Calculated properties

Within hybrid DFT (HSE06), Zr2TiHf5O2 in I4/mmm, no. 139 (remark: doubtful: it includes the strain energy of another functional's geometry) is found to have a formation energy per atom of -1.08 eV/atom.

A neutral missing Zr atom (12-fold site) in Zr8N2O in C2/m, no. 12 (periodic cell with 33 atoms) was studied in hybrid DFT (HSE06), where its density of electronic states g(E) within roughly 0.4 eV on either side of the Fermi level equals 0.448 states/eV per atom.